Compound	Case	Method	Remark	Distance from the attacked Ta to the leaving N [Å]	Distance from the attacked Ta to the molecule's attacking H [Å]	Distance from the molecule's attacking H to the transferred H [Å]	Distance from the leaving N to the transferred H [Å]
amorphous Ta3N5	reaction Ta-N + H2 → Ta-H + H-N of one molecule with one Ta-N bond, at one 2.15 Å bond picked as typical, with the attacked Ta bonded to 6 N, and the leaving N to 4 Ta at angles of 77°, 103° and 163° to the bond, with the molecule beside it, before it reacts	r2SCAN+rVV10	a learned potential made the glass; other bonds change too	2.12	2.02	0.77	2.13